Calculated properties

Compound  System  Theory  Remark  Enthalpy of reaction at 298 K [eV]
reaction Co(acac)3(g) + 2 SiHCl3(g) + 21/2 H2(g) → CoSi2(s) + 2 CH3CCH(g) + 9/2 C2H4(g) + 6 HCl(g) + 6 H2O(g)  acac: acetylacetonate  ωB97M(2) with measured sublimation enthalpies and rev-vdW-DF2's formation energy of the solid  the same calculation in ωB97M-V missed its lab check  7.13
reaction Pt(CH3)3Cp(g) + 23 O3(g) → Pt(s) + 8 CO2(g) + 23 O2(g) + 7 H2O(g)  -  CCSD(T) with measured sublimation enthalpies  -  -88.24
reaction Ti(N(CH3)2)4(g) + 2 SiH3CH3(g) → TiSi2(s) + 2 HN(CH3)2(g) + 2 CH3NCH2(g) + 2 H2(g) + 2 CH4(g)  -  CCSD(T) with measured sublimation enthalpies and rev-vdW-DF2's formation energy of the solid  -  1.30
reaction MoOCl4(g) + 4/3 Al(CH3)3(g) → Mo(s) + 4/3 AlCl3(g) + CO(g) + 3/2 H2(g) + 3 CH3(g)  -  CCSD(T) with measured sublimation enthalpies  -  1.55
reaction 1/2 [ScCl3]2(g) + 5/6 Si3H8(g) → ScSi(s) + 3/2 SiCl2(g) + 10/3 H2(g)  -  ωB97M-V with measured sublimation enthalpies and rev-vdW-DF2's formation energy of the solid  this method missed its lab check  2.72
reaction 2 MoOCl4(g) + 4 SiH3Cl(g) → MoSi2(s) + MoO2Cl2(g) + 2 SiCl2(g) + 3 Cl2(g) + 6 H2(g)  -  ωB97M(2) with measured sublimation enthalpies and rev-vdW-DF2's formation energy of the solid  the same calculation in ωB97M-V missed its lab check  6.51
reaction WOCl4(g) + 3 SiH3N(CH3)2(g) → WSi2(s) + SiCl4(g) + 2 CH3NCH2(g) + HCN(g) + CO(g) + 8 H2(g)  -  ωB97M(2) with measured sublimation enthalpies and rev-vdW-DF2's formation energy of the solid  the same calculation in ωB97M-V missed its lab check  2.70
reaction Ni(dmap)2(g) + 2 BH3(g) → Ni(s) + 2 BH2OCH(CH2N(CH3)2)(CH3)(g) + H2(g)  dmap: 1-dimethylamino-2-propoxide  ωB97M(2) with measured sublimation enthalpies  the same calculation in ωB97M-V missed its lab check  -3.68
reaction RuH2(PF3)4(g) + AlH(CH3)2(g) → RuAl(s) + 4 PF3(g) + 1/2 H2(g) + 2 CH4(g)  -  CCSD(T) with measured sublimation enthalpies and rev-vdW-DF2's formation energy of the solid  -  -0.55
reaction 5 Ti(CH3)2Cp2(g) + 6 Si2Cl6(g) + 20 H2(g) → Ti5Si3(s) + 9 SiCl4(g) + 30 C2H4(g)  -  ωB97M(2) with measured sublimation enthalpies and rev-vdW-DF2's formation energy of the solid  the same calculation in ωB97M-V missed its lab check  6.14
gas–solid reaction CoH(PF₃)₄(g) + 4 N₂O(g) → Co(s) + 4 POF₃(g) + 1/2 H₂(g) + 4 N₂(g), written per CoH(PF₃)₄ molecule  -  ωB97M(2) with measured sublimation enthalpies  the same calculation in ωB97M-V missed its lab check  -11.31
reaction Ir(cod)Cp(g) + 69/4 O2(g) → Ir(s) + 13 CO2(g) + 17/2 H2O(g)  cod: 1,5-cyclooctadiene  CCSD(T) with measured sublimation enthalpies  -  -76.01
reaction Cu(P(CH3)3)Cp(g) + 23/2 O3(g) → Cu(s) + P(CH3)3(g) + 4 CO2(g) + CO(g) + 23/2 O2(g) + 5/2 H2O(g)  -  ωB97M-V with measured sublimation enthalpies  this method missed its lab check  -46.55
reaction WOCl4(g) + CH3OH(g) → W(s) + CO(g) + 1/2 O2(g) + 4 HCl(g)  -  CCSD(T) with measured sublimation enthalpies  -  4.04
overall reaction 2 Ni(PF₃)₄(g) + 4 SiHCl₃(g) → Ni₂Si(s) + 3 SiCl₄(g) + 8 PF₃(g) + 2 H₂(g)  -  ωB97M-V with measured sublimation enthalpies and rev-vdW-DF2's formation energy of the solid  this method missed its lab check  0.38
the reaction 5 Mo(CO)6(g) + Si3H8(g) → Mo5Si3(s) + 30 CO(g) + 4 H2(g)  -  ωB97M(2) with measured sublimation enthalpies and rev-vdW-DF2's formation energy of the solid  the same calculation in ωB97M-V missed its lab check  11.26